Calculated properties

[ωB97X-D3(BJ)] reactant complex of the gas-phase protolysis Cu(acac)2 + CH3OH → Cu(CH3O)(acac) + Hacac, doublet; Hacac: acetylacetone (enol), acac: acetylacetonate: r(Cu–O) of the scissile bond = 1.93 angstrom, Mayer bond order of the Cu–O bond broken in the reaction = 1.14, r(H–O) of the scissile bond = 0.97 angstrom, Mayer bond order of the H–O bond broken in the reaction = 0.96, copper–oxygen distance for the bond that the reaction forms = 2.41 angstrom, Mayer bond index of the Cu-O bond that the reaction creates = 0.12
[ωB97X-D3(BJ)] product complex of the gas-phase silylation Cu(acac)2 + Si2H6 → Cu(SiH3)(acac) + SiH3OC(CH3)(CHC(CH3)(O)), doublet; acac: acetylacetonate: r(Cu–O) of the scissile bond = 2.06 angstrom, Mayer bond order of the Cu–O bond broken in the reaction = 0.30, Si–Si distance (breaking bond) = 4.00 angstrom, Mayer bond order of the Si-Si bond cleaved in the reaction = 0.00, copper–silicon distance for the bond that the reaction forms = 2.33 angstrom, Mayer bond index of the Cu-Si bond that the reaction creates = 0.87
[PBE0-D3(BJ)] gaseous Cu(dmae)2, dmae: 2-dimethylaminoethoxo: R(Cu-O), central atom-ligand = 1.865 angstrom, R(Cu-N), central atom-ligand = 2.063 angstrom, IAO partial charge of the central Cu atom = 1.18 e, QTAIM atomic charge q(Cu) at the central atom = 1.10 e
[PBE0-D3(BJ)] gaseous Cu(hfac)2, hfac: hexafluoroacetylacetonato: R(Cu-O), central atom-ligand = 1.911 angstrom, IAO partial charge of the central Cu atom = 1.30 e, QTAIM atomic charge q(Cu) at the central atom = 1.28 e
[PBE0-D3(BJ)] gaseous Cu(dmap)2, dmap: 1-dimethylamino-2-propoxo: R(Cu-O), central atom-ligand = 1.863 angstrom, R(Cu-N), central atom-ligand = 2.061 angstrom, IAO partial charge of the central Cu atom = 1.18 e, QTAIM atomic charge q(Cu) at the central atom = 1.10 e
[ωB97X-D3(BJ)] an intermediate of the gas-phase ligand exchange Cu(acac)2 + AlH(CH3)2 → CuH(acac) + Al(acac)(CH3)2, doublet, with both the old and the new bonds; acac: acetylacetonate: r(Cu–O) of the scissile bond = 1.98 angstrom, Mayer bond order of the Cu–O bond broken in the reaction = 0.54, r(Al–H) of the scissile bond = 1.73 angstrom, Mayer bond order of the Al–H bond broken in the reaction = 0.42, copper–hydrogen distance for the bond that the reaction forms = 1.64 angstrom, Mayer bond index of the Cu-H bond that the reaction creates = 0.55
[ωB97X-D3(BJ)] product complex of the gas-phase ligand exchange Cu(dmap)2 + AlH3 → CuH(dmap) + AlH2(dmap), doublet; dmap: 1-dimethylamino-2-propoxide: r(Cu–O) of the scissile bond = 3.19 angstrom, Mayer bond order of the Cu–O bond broken in the reaction = 0.00, r(Al–H) of the scissile bond = 3.85 angstrom, Mayer bond order of the Al–H bond broken in the reaction = 0.00, copper–hydrogen distance for the bond that the reaction forms = 1.54 angstrom, Mayer bond index of the Cu-H bond that the reaction creates = 0.96
[ωB97X-D3(BJ)] gaseous Cu(OH)2, name: dihydroxocopper: distance from the copper centre to a ligand oxygen atom = 1.742 angstrom, ∠O–Cu–O = 180 degrees